{"compound": "Rb₂LaLuO₄", "space_group": "P3̄m1, No. 164", "method": "r2SCAN+rVV10", "mean atomic volume [Å³/atom]": 17.8}
{"compound": "NaLiAl₂Te₄", "space_group": "I4̄, No. 82", "method": "HSE06", "ΔEf [eV/atom]": -0.83}
{"compound": "Cs2SrCaTh2Cl14", "space_group": "Cmcm", "method": "r2SCAN+rVV10", "calculated minimum direct energy gap [eV]": 3.76}
{"compound": "GdBi₃O₆", "space_group": "P2₁/m, No. 11", "method": "r2SCAN+rVV10", "ΔEf [eV/atom]": -1.91}
{"compound": "SrBeF₄", "space_group": "P4/nbm, No. 125", "method": "PBE", "ΔEf [eV/atom]": -3.58}
{"compound": "KHgP", "space_group": "P6̄m2, No. 187", "method": "r2SCAN", "net magnetic moment μ [μB/atom]": 0.00}
{"compound": "Th₃Ni₃P₄", "space_group": "I4̄3d, No. 220", "method": "HSE06", "calculated bandgap [eV]": 1.51}
{"compound": "ScMnC₂", "space_group": "P6₃/mmc, No. 194", "method": "r2SCAN", "theoretical density [g/cm^3]": 4.84, "E_compound − E_competing phases [meV per atom]": 3, "atomisation energy per atom [eV/atom]": 6.00, "electronic density of states at the Fermi level N(EF) [per eV per atom]": 0.28}
{"compound": "Cd2SiTe4", "space_group": "I-42m", "method": "HSEsol", "net magnetic moment μ [μB/atom]": 0.00}
{"compound": "TiGe₃", "space_group": "Cmcm, No. 63", "method": "r2SCAN", "ΔEf [eV/atom]": -0.18}
{"compound": "W2ReOsB2", "space_group": "Fmm2", "method": "r2SCAN", "ΔEf [eV/atom]": -0.18}
{"compound": "LiBaSmSe₃", "space_group": "Cmcm, No. 63", "method": "PBE", "remark": "4f moments left out", "net magnetic moment μ [μB/atom]": 0.00}
{"compound": "CaNiSb", "space_group": "Pnma", "method": "r2SCAN", "theoretical density [g/cm^3]": 5.93, "E_compound − E_competing phases [meV per atom]": 14, "atomisation energy per atom [eV/atom]": 3.83, "electronic density of states at the Fermi level N(EF) [per eV per atom]": 0.54}
{"compound": "NaCo3CrS5", "space_group": "R3m", "method": "r2SCAN", "ΔEf [eV/atom]": -0.78}
{"compound": "LiNiVF₆", "space_group": "P4₂nm, No. 102", "method": "PBE", "net magnetic moment μ [μB/atom]": 0.00}
{"compound": "Zr5S9Cl2", "space_group": "C2/m", "method": "r2SCAN", "ΔEf [eV/atom]": -1.80}